Calculated properties

Ca₂LaPtGe₂ [Pnma, no. 62] / r²SCAN / D_calc: 5.98 g/cc / atomization energy per atom: 4.49 eV/atom / electronic density of states at the Fermi level N(EF): 0.395 per eV per atom